optB88-vdW run on V₃MoW (Cmcm) (remark: doubtful: it includes the strain energy of another functional's geometry) finished: formation energy from the elements = -0.1 eV per atom
r²SCAN+D3(BJ) run on Mg2Hf2AsP3 (Pm), at 6 GPa finished: near-Fermi-level density of states (DOS, window half-width ≈ 0.2 eV) = 0.142 states/eV per atom
HISS run on Pd₃AuSn₂ (P3̄m1) finished: atomic volume = 17 Å^3/atom
AM05 run on RhPdAs (F-43m), on the lattice of RhNiAs finished: near-Fermi-level density of states (DOS, window half-width ≈ 0.2 eV) = 0.514 states/eV per atom, avg. Fermi velocity vF = 4.655 10⁵ m/s
HISS run on Ba6Cu2AuBi3 (Immm) (remark: doubtful) finished: me* = 0.16 mₑ
PET-OMat-S (machine-learned potential) run on InGa₃PSb₃ (Pmm2), using the InAl₃PSb₃ cell parameters finished: lowest zone-center optical phonon frequency (negative if imaginary) = 36.54 1/cm
r²SCAN run on MgAg₂SiS₄ (Pmn2₁) finished: me* = 0.25 mₑ
HSE12 run on NaLiBe₂As₂ (P3̄m1) finished: calculated minimum direct energy gap = 2.772 eV
r²SCAN run on CuAg₃ (Pm3̄m) finished: near-Fermi-level density of states (DOS, window half-width ≈ 0.2 eV) = 0.258 states/eV per atom, orientationally averaged unscreened plasma frequency = 8.727 eV, (ρλ)_avg over directions = 8.645 10⁻¹⁶ Ω m²
SevenNet-l3i5 (machine-learned potential) run on BaSrCuZn (R3m) finished: lowest zone-center optical phonon frequency (negative if imaginary) = 51.63 1/cm
GGA-PBEsol run on Ba₄AuZn (P4/mmm) finished: stiffness matrix element C33 = 26.67 GPa, stiffness matrix element C44 = 9.00 GPa, Hill-averaged Poisson ratio = 0.251, longitudinal sound speed in the polycrystalline material = 2.404 km s⁻¹, S-wave velocity of the polycrystalline material = 1.386 km s⁻¹, Debye temperature (elastic) = 134.5 K
r²SCAN run on RbNaMgO₂ (C2/c), under 10 GPa (remark: without LO-TO splitting) finished: highest Γ-point phonon frequency = 679 1/cm
AK13 run on Be₃HgZn₂Te₆ (P3m1) finished: harmonic mean of the directional hole effective masses = 0.530 mₑ
LDA (VWN) run on Pt3SSe2Te3 (P3m1) finished: calculated band gap = 0.0 eV
HSE run on ScZr₄Cd (Cmmm), using the ScZr₄In cell parameters finished: near-Fermi-level density of states (DOS, window half-width ≈ 0.2 eV) = 0.696 states/eV per atom
PBEsol+DMFT run on Ni₃In₂Se₂ (R3̄m) finished: largest persistent d-electron local moment in the paramagnet = 0.078 μ_B, maximum equal-time d-shell moment = 0.980 μ_B, effective mass enhancement = 1.306
r²SCAN run on TaAu (Pmmn) finished: formation energy from the elements = -0.1 eV per atom
r²SCAN run on Mg₃RhGa₂ (Immm), uniaxial strain ε = +2% along [100] finished: unit cell dimension a = 3.333 Å, unit cell dimension b = 4.345 Å, cell parameter along the c axis = 14.80 Å, density = 4.883 g cm⁻³, nearest-neighbor distance averaged over all atoms = 2.646 Å, min. Rh–1NN distance = 2.526 Å
DFT-LDA run on CdAlAsS (R3m) finished: atomic volume = 23 Å^3/atom
DFT-LDA run on HfS2 (R-3m), +0.5% uniaxial strain along [0001] finished: elastic strain energy = -0.082 meV per atom, tension-positive uniaxial stress = 0.172 GPa
DFT-LDA run on rock-salt lanthanum monoxide (Fm3̄m), (001) biaxial strain, ε = +1.5% finished: ρ0λ within the basal plane = 8.951 10⁻¹⁶ Ω m², out-of-plane (c-axis) ρλ product = 8.612 10⁻¹⁶ Ω m²
optB88-vdW run on ScSnSbTe₄ (R3m), uniaxial strain ε = -1% along [0001] finished: atomic volume = 33 Å^3/atom
r²SCAN run on Ba2Lu2O5 (P4/mmm) finished: unit cell dimension a = 4.307 Å, cell parameter along the c axis = 8.330 Å, density = 7.572 g cm⁻³, nearest-neighbor distance averaged over all atoms = 2.302 Å, min. Ba–1NN distance = 2.791 Å, d_max from Ba to its first coordination shell = 3.217 Å
DD-r²SCANH run on gallium monoxide (GaO) (Immm) finished: calculated band gap = 3.8 eV
PET-OMat-S (machine-learned potential) run on PdAuIn₂ (P3̄m1) finished: formation energy from the elements = -0.4 eV per atom
PET-MAD-S 1.6 (machine-learned potential) run on CsAuZnTeSe (C2/m) finished: bulk modulus K = 20 GPa
r²SCAN run on Sr₃GeO₅ (P4̄3m) finished: static dielectric constant ε0 = 11
HLE16 run on Y₂Ga₂AlN₅ (R3m) finished: me* = 0.27 mₑ
PBEsol+DMFT run on Zr₂Rh₂AsP (P4̄m2) finished: largest persistent d-electron local moment in the paramagnet = 0.017 μ_B, maximum equal-time d-shell moment = 1.195 μ_B
PET-OMat-S (machine-learned potential) run on Ga₅AlN₆ (Cmmm) finished: atomic volume = 10 Å^3/atom
GFN1-xTB (tight binding) run on Ga3AlN4 (R3m) finished: atomic volume = 13 Å^3/atom
HSE06+D3(BJ) run on TaMo₃Se₇Te (P3m1), under 3 GPa finished: calculated band gap = 0.0 eV